First-principles data

With rev-vdW-DF2, we obtain for an ordered monolayer of the thiol C10H5F17S (R-SH → RS* + ½ H2, R = 1H,1H,2H,2H-perfluorodecyl) on unmodified rhodium (111) (2.68 molecules per nm², 1 per cell) (remark: not checked against measurements) a reaction energy per molecule (from the uncoated surface and the gas, negative if favourable) of -2.65 eV, a reaction energy per area (from the uncoated surface and the gas, negative if favourable) of -7.1 eV/nm² and a work function of the uncoated surface of 5.45 eV. Calculations on a Ga atom (with a share of the trapped electrons; neighbours O at 1.88, 1.91 and 1.96 Å; nearest metal Zn at 2.36 Å; 3.47 Å from the defect) at interstitial H (charge -1; as a hydroxyl; nearest metals Zn at 2.2 Å, Ga at 2.6 Å, Ga at 2.7 Å, Ga at 2.8 Å and Ga at 2.9 Å) in amorphous gallium-zinc oxide (5:1 Ga:Zn) with DFT-r2SCAN (remark: such values missed their lab check; a learned potential made the glass; metals trap two of the electrons; includes a lasting rearrangement of the glass) yield a quadrupole coupling C_Q of ⁷¹Ga of -29.6 MHz and a field-gradient asymmetry η of 0.26.